* BaSF [C2/m], (1 1 0) surface, Ba termination above F: DFT (r2SCAN) computed surface electronic gap 2.76 eV
* Be2(BO3)F [R-3c], (10-14) surface, ending in O over Be: DFT (r2SCAN) computed surface electronic gap 6.45 eV